r²SCAN predicts that largely disordered Ca3Zr on amorphous HfSiO4 with 4.5 O/nm² between them (remark: a learned potential made the glass) has a metal work function after separation from the dielectric of 2.830 eV.